Simulation summary

We ran BEEF-vdW on rev-vdW-DF2 geometries on an ordered monolayer of the phosphonic acid C12H24F3O3P (R-PO(OH)2 → RPO3H* + ½ H2, R = 12,12,12-trifluorododecyl) on unmodified NiAl (110) surface (Γ = 4.33 molecules nm⁻², 1/cell) (remark: not checked against measurements) and found that its reaction energy per molecule (from the uncoated surface and the gas, negative if favourable) is -2.94 eV and its work function of the uncoated surface is 4.93 eV.

When an ordered monolayer of the phosphonic acid C6H7O3P (R-PO(OH)2 → RPO3H* + H*, R = phenyl, H* on a surface anion) on adsorbate-free α-Al2O3(1-102) (Γ = 2.74 molecules nm⁻², 2/cell) is calculated with r2SCAN+rVV10 on rev-vdW-DF2 geometries (remark: not checked against measurements; protons moved, so the layer isn't quite the equation's product), the reaction energy per molecule (from the uncoated surface and the gas, negative if favourable) is -4.64 eV.

When an ordered monolayer of the thiol C18H38S (R-SH → RS* + H*, R = octadecyl, H* on a surface anion) on bare tetragonal SrTiO3(001), TiO2-ended (Γ = 4.95 molecules nm⁻², 3/cell) is calculated with BEEF-vdW on rev-vdW-DF2 geometries (remark: not checked against measurements; protons moved, so the layer isn't quite the equation's product), the reaction energy per molecule (from the uncoated surface and the gas, negative if favourable) is -1.92 eV.

We ran r2SCAN+rVV10 on rev-vdW-DF2 geometries on an ordered monolayer of the thiol C11H22S (R-SH → RS* + ½ H2, R = undec-10-enyl) on pristine Ag(111) (Γ = 4.63 molecules nm⁻², 1/cell) (remark: not checked against measurements; without the metal adatoms that real thiolates bind) and found that its reaction energy per molecule (from the uncoated surface and the gas, negative if favourable) is -1.70 eV.

We ran r2SCAN+rVV10 on rev-vdW-DF2 geometries on an ordered monolayer of the thiol C4H10S (R-SH → RS* + H*, R = butyl, H* on a surface anion) on clean (001) surface of monoclinic ZrO2 (Γ = 3.73 molecules nm⁻², 1/cell) (remark: not checked against measurements; the surface may rebuild to a lower form) and found that its reaction energy per molecule (from the uncoated surface and the gas, negative if favourable) is -1.89 eV.

When an ordered monolayer of the carboxylic acid C7HF5O2 (R-COOH → RCOO* + ½ H2, R = pentafluorophenyl) on pristine Co(0001) (Γ = 3.17 molecules nm⁻², 2/cell) is calculated with rev-vdW-DF2 (remark: not checked against measurements), the reaction energy per molecule (from the uncoated surface and the gas, negative if favourable) is -1.45 eV, the reaction energy per area (from the uncoated surface and the gas, negative if favourable) is -4.6 eV/nm² and the work function of the uncoated surface is 5.23 eV.

We ran r2SCAN+rVV10 on rev-vdW-DF2 geometries on an ordered monolayer of the carboxylic acid C7H5F9O2 (R-COOH → RCOO* + ½ H2, R = 1H,1H,2H,2H-perfluorohexyl) on bare Rh(111) (2.68 molecules per nm², 1 per cell) (remark: not checked against measurements) and found that its reaction energy per molecule (from the uncoated surface and the gas, negative if favourable) is -1.52 eV and its work function of the uncoated surface is 5.24 eV.

We ran rev-vdW-DF2 on an ordered monolayer of the carboxylic acid C13H23F3O2 (R-COOH → RCOO* + ½ H2, R = 12,12,12-trifluorododecyl) on bare Ta(110) (4.35 molecules per nm², 1 per cell) (remark: not checked against measurements; a carboxylate has bent over, and binds through its carbon too) and found that its reaction energy per molecule (from the uncoated surface and the gas, negative if favourable) is -4.30 eV and its reaction energy per area (from the uncoated surface and the gas, negative if favourable) is -18.7 eV/nm².